First-principles data

Task: estimate the DD-RSH-CAM result for lithium replacing calcium in Ca$_{4}$GeN$_{4}$ (P2$_{1}$/c) (reduced coordinates (0.42, 0.24, 0.46), position 4e) (remark: further charges may be stable).
Answer: (-/3+) thermodynamic transition level above the valence band edge 1.19 eV and (-/3+) thermodynamic transition level below the conduction band edge 1.71 eV